DFT results

With r2SCAN, we obtain for CPd2 (C2/m) a calculated band gap of 0.00 eV.
With r2SCAN+rVV10, we obtain for S9Sb8Se3 (P-1) a shear modulus of 16 GPa and an E-modulus of 41 GPa.
Calculations on Co4GaPt4 (I4/mmm) with r2SCAN yield a magnetic moment per atom of 0.97 Bohr magnetons per atom.
With r2SCAN, we obtain for Al5Be20Co3Mn2 (I-4m2) a cell volume per atom of 9.0 Å³/atom.
With r2SCAN, we obtain for B4TaTi (P6/mmm) a cell volume per atom of 8.8 Å³/atom.
Calculations on the (02-21) surface of indium hydroxide (R-3) with r2SCAN+rVV10 yield an ionization potential of 6.28 eV.
Calculations on C3CaPd5 (P1) with r2SCAN yield a mass density of 7.98 g/cm^3, a formation energy with respect to competing phases of 67 meV atom⁻¹ and a density of states at the Fermi level of 0.63 per eV per atom.
With r2SCAN, we obtain for the (105) surface of PbHf2O2 (I4/mmm) a work function Φ of 4.19 eV.
Calculations on Ba2O24Re3Sr6Ti5 (C2/m) with r2SCAN+U yield a magnetic moment per atom of 0.00 Bohr magnetons per atom.
With r2SCAN, we obtain for calcium oxide a compression modulus of 117 GPa. In experiments on CaO (Fm-3m), the bulk modulus is 111 GPa (lime, 298 K, isothermal).
Calculations on F4Fe2O (Pmma) with r2SCAN+U yield a ΔH_f of -2.36 eV/atom.
With r2SCAN+U, we obtain for Fe4Mn2O9 (C2/c) a ΔH_f of -1.78 eV/atom.
Calculations on La2HfO4 (Pbam) with r2SCAN yield a ΔH_f of -3.37 eV/atom.
Calculations on GeO4Si (I-4) with AFQMC on cohesion (with the RPA's size correction) yield an auxiliary-field QMC cohesive energy E_coh of 5.74 eV/atom and a correlation share of E_coh of 34 %.
Calculations on MoNi2P3Zn (R3m) with r2SCAN+rVV10 yield a cell volume per atom of 13.4 Å³/atom.
Calculations on TiVSi4 (F222) with r2SCAN yield a cell volume per atom of 13.2 Å³/atom.
Calculations on HgMoSe2 (R3m) with r2SCAN+rVV10 yield a compression modulus of 43 GPa.
Calculations on LiTi2VN4 (I-4m2) (double counting: fixed, bands: pbesol, kelvin: 600) with PBEsol+DMFT at 600 K with a fixed double counting, paramagnetic yield a DMFT bandgap E_g in the PM phase of 0.0 eV, a DMFT mass enhancement 1/Z of 1.37, a Sommerfeld parameter γ per f.u. in dynamical mean-field theory (DMFT) of 9.6 mJ/(mol K²), a maximum persistent local moment μ_loc (one Cartesian component, paramagnetic DMFT) of 0.41 μ_B and a maximum root-mean-square z component of the instantaneous local moment in DMFT of 1.74 μ_B.
Calculations on the (30-1) surface of Tc2OBr2Cl4 (C2/m) with r2SCAN+rVV10 yield an E_surf of 0.16 J/m^2.
With r2SCAN, we obtain for Be3V (Pm-3m) a compression modulus of 151 GPa.
Calculations on Cr2Cu2MnSr3W (P-3m1) (no spin) with r2SCAN yield a mass density of 5.48 g/cm^3, a cohesion energy of 3.30 eV/atom and a density of states at the Fermi level of 0.728 per eV per atom.
With PBEsol, we obtain for BSTi2 (P63/mmc) a cell volume per atom of 12.9 Å³/atom.
With r2SCAN, we obtain for InN5W2 (Pbam) a ΔH_f of -0.28 eV/atom.
With r2SCAN, we obtain for MgSiF6 (R-3) a shear modulus of 45 GPa and an E-modulus of 92 GPa.
With r2SCAN+rVV10, we obtain for GeSe5V2 (P21/m) a ΔH_f of -0.74 eV/atom.
With r2SCAN, we obtain for Mn2Na3P3 (P21/c) a calculated band gap of 0.63 eV.
With r2SCAN, we obtain for Sc3Ti4N8 (C2/m) a ΔH_f of -1.90 eV/atom.
Calculations on NbPSeTe3 (P1) with r2SCAN+rVV10 yield a magnetic moment per atom of 0.00 Bohr magnetons per atom.
With r2SCAN, we obtain for CoCuGe2Pd2 (C2/m) a cell volume per atom of 13.9 Å³/atom.
Calculations on the (411) surface of Ni8Sn (I4/mmm) with PBEsol yield an E_surf of 2.15 J/m^2.
With r2SCAN+rVV10, we obtain for F2NTa (Pnma) a cell volume per atom of 12.8 Å³/atom.
With r2SCAN+rVV10, we obtain for CoGaSb2 (P21/c) a cell volume per atom of 19.6 Å³/atom.